Simulation summary

With PBEsol, we obtain for SnSi3CGe3 in #8 a volume per atom of 19 Å^3/atom. With PBEsol, we obtain for ordered Na0.5Li0.5H2N in #43 a formation enthalpy of -0.5 eV per atom. Calculations on the (001) surface plane of molybdomenite (lead selenite) (19.2 Å thin film) with LDA (remark: doubtful: it includes the strain energy of another functional's geometry) yield a γ_surf of 0.2 J/m2. With PBE, we obtain for ScInO3 in #12 an average distance between In and its 6 nearest neighbours of 2.228 Å. With PBEsol, we obtain for Ba3Sr3Pb2SO in #121 (remark: doubtful: it includes the strain energy of another functional's geometry) an enthalpy of mixing ΔH_mix from the P-4m2 end members Ba3Sr3Pb2O2 and Ba3Sr3Pb2S2 of 1.033 meV atom⁻¹. Calculations on monoclinic germanium arsenide with r2SCAN+D3(BJ) yield a hole effective mass (harmonic mean over directions) of 0.279 m0. With PET-MAD-S 1.6 (machine-learned potential), we obtain for the (11-20) surface plane of LiAgCl2 in #166 (7.4 Å thin film) a γ_surf of 0.3 J/m2. Experimentally, Al2O3 (phase not stated) has an electron affinity of 1 eV. With MS2, we obtain for the (100) surface plane of θ-aluminium oxide in #12 (17.4 Å thin film) an electron affinity χ of 2.4 eV. Calculations on neutral B in an interstitial position (B(i)) in cubic silicon diphosphide (in the phosphorus-rich limit, using a cell of 24 atoms) with r2SCAN yield a formation energy of 1.6 eV. Calculations on a P dopant on an O site (P(O)) (next to 2 Si) in GeSiN2O in #8 (substituted fraction x = 1/6) with PBEsol yield a total spin moment per cell of 1 Bohr magnetons and a maximum site-projected spin moment of 0.316 Bohr magnetons. With PBE, we obtain for lanthanum lutetium oxide (LaLuO3) in #11 (remark: doubtful) a hole effective mass (harmonic mean over directions) of 3.304 m0. Calculations on the (010) surface of BiAuO3 in Ama2 (6.6 Å film) with PBEsol yield an average nearest-neighbour interatomic distance of 2.008 Å, a z_max − z_min of the slab's atomic positions of 4.326 Å and a closest atom–atom distance of 1.942 Å. Experimentally, VO2 (P21/c) has a work function of 4.81 eV. With LDA, we obtain for the (100) surface of rutile VO2 in P42/mnm (9.1 Å film) a work function Φ of 5.9 eV. Calculations on CdHgZn2S4 in P3m1 with HSE06@PBE yield a calculated bandgap of 1.6 eV. Calculations on the (010) surface plane of Zr2NiZnAl2 in #12 (7.6 Å thin film) with PBEsol yield an average nearest-neighbour interatomic distance of 2.536 Å, a z_max − z_min of the slab's atomic positions of 6.269 Å and a closest atom–atom distance of 2.309 Å. With PBE, we obtain for a Si dopant on a P site (Si(P)) (next to 3 B and 1 Ga) in GaBP2 in #160 (+1.6% biaxial strain in the (0001) plane (cubic {111}), 1 in 14 substituted) a calculated largest Eg near the Fermi energy of 0.809 eV and a calculated ε(lowest unoccupied) − ε(highest occupied) of 0.000 eV.